Simulation summary

## Li2PtBr6 in Fm-3m
LDA results
cell volume per atom: 26 Å³ per atom